At the r2SCAN+rVV10 level, a (133)-oriented surface of Ba-Bi compound Ba₃Bi₅ (space group No. 43) shows a specific surface energy of 0.51 J/m².

At the r2SCAN+rVV10, without spin-orbit coupling, over all directions level, sodium indium sulfide (NaInS₂) (space group No. 166) shows a CBM effective mass of 0.43 m_0.

According to HSE06+D3, yttrium indium selenide (YInSe₃) (space group No. 36) has a calculated band gap Eg of 1.62 eV.

At the r2SCAN+U level, lithium nickel oxide (LiNi₄O₈) (space group No. 12) (temperature: 300) shows a Γ_4ph/Γ_total of heat-carrying phonons at 300 K (r2SCAN+U, BTE) of 12.1 % and a r2SCAN+U BTE phonon MFP at 50% thermal conductivity accumulation at 300 K of 11.1 nm.